* Cu(100), with half a layer of Cl in fourfold hollows (c(2×2)) versus amorphous HfO2 with 6.7 OH per nm², initial uptake of MoO2Cl2 with no inhibitor, precursor at 10 Pa: transition-state theory on optB88-vdW//r2SCAN+rVV10 (no better than guessing on published processes) (remark: r2SCAN+rVV10 missed its lab check on sticking probabilities; first steps on ideal surfaces, not a film's selectivity; one patch of a glass that a learned potential made; the limits are for a further step that takes 1 s or no time; this approach missed its lab check on selectivity; uptake on Cl-covered Cu is rough) lower limit of log10 of the uptake rate on Cl-covered Cu over that on HfO$_{2}$ at 250 °C -20.6, lower limit of log10 of the uptake rate on Cl-covered Cu over that on HfO$_{2}$ at 400 °C -19.6, lower limit of log10 of the uptake rate on Cl-covered Cu over that on HfO$_{2}$ at 550 °C -18.9, upper bound of the common logarithm of the ratio of the uptake rate on Cl-covered Cu to that on HfO$_{2}$ at 250 °C -9.1, upper bound of the common logarithm of the ratio of the uptake rate on Cl-covered Cu to that on HfO$_{2}$ at 400 °C -8.1, upper bound of the common logarithm of the ratio of the uptake rate on Cl-covered Cu to that on HfO$_{2}$ at 550 °C -7.4